Simulation summary

HSE06 on r2SCAN geometries run on amorphous InGaZnO4 (cooled at 3 K/ps), O atom (bonded to 2 In, 1 Ga and 1 Zn; to 2 In and 1 Ga without the defect; 2.67 Å from the defect) at interstitial H (charge -1; as a hydroxyl; nearest metals In at 2.5 Å, In at 2.5 Å, In at 2.7 Å, Zn at 2.8 Å and Zn at 2.8 Å) (remark: such values missed their lab check; a learned potential made the glass; it may ionize in a larger cell; metals trap two of the electrons, and in HSE06 such forms are almost never as stable as charge +1; includes a lasting rearrangement of the glass) finished: quadrupole coupling C_Q of ¹⁷O = 4.36 MHz